Calculated properties

Q: What does HSE06 give for the (010) facet of ordered Hg$_{0.4}$Zn$_{0.6}$Se$_{0.6}$Te$_{0.4}$ (space group Cm) (8.5 Å film)?
A: The avg. NN distance r$_{NN}$ is 2.506 Å, the film thickness measured between the outermost atomic centers is 7.249 Å and the shortest nearest-neighbor distance is 2.406 Å.

Q: What does HSE06 give for the (010) facet of Ga$_5$NPAs$_3$ (space group Imm2) (7.6 Å film)?
A: The avg. NN distance r$_{NN}$ is 2.256 Å, the film thickness measured between the outermost atomic centers is 7.163 Å and the shortest nearest-neighbor distance is 1.912 Å.

Task: estimate the HSE06 result for the (010) facet of ordered Cd$_{0.75}$Zn$_{0.25}$S$_{0.75}$Se$_{0.25}$ (space group Cm) (8.1 Å film).
Answer: avg. NN distance r$_{NN}$ 2.417 Å, film thickness measured between the outermost atomic centers 6.745 Å and shortest nearest-neighbor distance 2.271 Å

Q: What does r2SCAN give for the (001) facet of Hf$_4$TiN$_4$ (space group I4/m) (9.0 Å film)?
A: The avg. NN distance r$_{NN}$ is 2.154 Å, the film thickness measured between the outermost atomic centers is 6.909 Å and the shortest nearest-neighbor distance is 2.123 Å.

Q: What does r2SCAN give for the (001) facet of PtPd$_6$Au$_2$ (space group C2/m) (15.8 Å film)?
A: The avg. NN distance r$_{NN}$ is 2.747 Å, the film thickness measured between the outermost atomic centers is 14.78 Å and the shortest nearest-neighbor distance is 2.710 Å.

Task: estimate the r2SCAN result for the (001) surface of Au2Al (space group I41/amd) (17.1 Å film).
Answer: avg. NN distance r$_{NN}$ 2.663 Å, film thickness measured between the outermost atomic centers 14.64 Å and shortest nearest-neighbor distance 2.648 Å

Q: What does HSE06+D3 give for a 2D form of nickel phosphorus triselenide (NiPSe$_3$) (space group R$\bar{3}$) (2 layers) (remark: not the ground state)?
A: The avg. NN distance r$_{NN}$ is 2.265 Å, the thickness between the outermost atoms is 10.01 Å and the mean interlayer distance is 6.778 Å.

Q: What does r2SCAN give for the (110) facet of Y$_2$PdGa (space group P4/mmm) (9.9 Å film)?
A: The avg. NN distance r$_{NN}$ is 2.929 Å, the film thickness measured between the outermost atomic centers is 7.665 Å and the shortest nearest-neighbor distance is 2.802 Å.